HSE06 on r²SCAN geometries run on amorphous oxide with a metal composition of In:Ga:Zn = 1:1:2, O atom (neighbours Zn at 1.94 Å (which has 5 O), Zn at 1.97 Å (4 O), Zn at 2.12 Å (4 O), In at 2.14 Å (4 O); 3.42 Å from the defect) at an O vacancy holding two H (charge +1; as H2; the missing O was bonded to 2 In and 2 Zn; nearest metals In at 2.1 Å, Zn at 2.3 Å, In at 2.6 Å, Zn at 3.0 Å and Ga at 3.4 Å) (remark: a learned potential made the glass; it may ionize in a larger cell; this form is never the stable one in HSE06) finished: integrated s spin density within the atom's PAW sphere = 0.010 electrons, on-site p spin magnetisation within the PAW radius = 0.071 electrons
transition-state theory on rev-vdW-DF2//r²SCAN+rVV10 run on model native oxide of W: a-WO₃, 4.1 OH nm⁻², reaction [C5H13O2Si]* + Ru(tmm)(CO)3 → [C5H13O2Si]Ru(tmm)(CO)2* + CO (Ru(tmm)(CO)3 = tricarbonyl(trimethylenemethane)ruthenium) at a full inhibitor layer of trimethoxy(propyl)silane (bound by Si(nPr)(OMe)3 + H* → SiC5H13O2* + CH4O; 2.0 per nm²), less one molecule per cell,, A = 1.46 nm², P = 10 Pa (remark: not checked against measurements; an unconfirmed saddle; one patch of a glass that a learned potential made; with estimated vibrations) finished: log k (base 10, k in s⁻¹) for the surface reaction from the adsorbed state at 250 °C = -6.1